Computed values

Task: estimate the r²SCAN result for heavily N-doped diamond (Fd-3m, doping concentration 5.5 × 10²¹ cm⁻³, 3.12% of C lattice sites) (neutral dopant in a 3m configuration, repeated periodically, cell clamped at the dopant-free r2SCAN lattice, SO coupling ignored) (remark: not checked against measurements).
Answer: share of the conduction band edge on N 9.8 % and spin splitting of the conduction band edge (minority minus majority) -0.529 eV